1. CsRbSn2I4Br2 (P21): r2SCAN+rVV10 formation energy per atom -1.13 eV per atom
2. NaBi4S7 (P-3m1): r2SCAN+rVV10 (remark: the magnetic order is undecided) maximum magnetic moment on an individual atom 0.15 μB, volume magnetization μ_0M 0.03 T, absolute spin polarisation at the Fermi level 11 %, min(E_non-FM) − E_FM 0.0 meV per magnetic atom
3. monoclinic Ca3In2P4 (C2/c, No. 15): the study of doping limits (r2SCAN, against HSE06's band edges) p-type Fermi-level pinning energy above the valence-band maximum -0.24 eV, depth of the n-type pinning level below the bottom of the conduction band 0.50 eV
4. LiCu6O8 (Fm-3m), (111) surface, slab: large: DFT-r2SCAN r²SCAN ΔE_ads(F) 0.29 eV